Computed values

Cu2Al2TeS3 (space group C2), (001) surface, ending in Cu over Te, from the bulk band edges | HSE06 | ionisation energy 5.8 eV
α-quartz SiO2 (space group P3221, #154), (Hf(Si)–Zr(Si)) defect complex | PBE0 | (+/0) thermodynamic transition level above the valence band edge 1.07 eV | (0/−) thermodynamic transition level above the valence band edge 7.41 eV
CdS (space group P63mc, #186), (10-10) face, terminated by CdS over CdS | r2SCAN+rVV10 | E_vac − EF 4.8 eV; vs experiment: CdS (wurtzite, P63mc): work function = 4.4 eV (n-type)
HoPdBi (space group F-43m, #216), (110) face, terminated by HoPdBi over HoPdBi | r²SCAN | mean in-plane tensile surface stress 1.2 N/m